DFT results

Calculations on Mg diffusion along the coincidence interface of Mo(001) with TiN(001) (surface cell ratio 8:9, misorientation 45°, ε1 = -0.7% and ε2 = -0.7% in TiN) with RPBE (remark: the same calculation in r2SCAN missed its lab check; an idealized interface) yield a migration barrier of the pair of substitutional Mg and a vacancy on Mo sites (along [010]) of 1.68 eV, a migration barrier of the pair of substitutional Mg and a vacancy on Mo sites (along [-100]) of 1.68 eV, a migration barrier of the Mg interstitial or interstitialcy (along [010]) of 1.72 eV and a migration barrier of the Mg interstitial or interstitialcy (along [-100]) of 1.72 eV.